First-principles data

We ran the learned potential PET-OMATPES on NiCrO3 (space group R3c) and found that its energy above the crystal of the most stable alternative structure found, with both relaxed and evaluated by a machine-learned potential is 51 meV/atom.